We ran r2SCAN on TaAgCu2SSe3 in Cm and found that its density is 5.818 g/cm³, its mean distance to the nearest neighbour is 2.390 Å, its lattice constant a is 8.082 Å, its lattice constant b is 7.947 Å, its lattice constant c is 6.089 Å and its β of the conventional cell is 91.69 °.